First-principles data

Hf₇IrPd₁₆Sn₈ [Fm3̄m] by r2SCAN meta-GGA -> formation energy -0.6 eV/atom
CeRh₃ [Pm3̄m] by r2SCAN meta-GGA -> formation energy -0.7 eV/atom
La₂Ni₄Sb₃Sn [P4̄m2] by r2SCAN meta-GGA -> formation energy -0.7 eV/atom
Cr₅Mo₄ [I4/mmm] by r2SCAN meta-GGA -> formation energy 0.1 eV/atom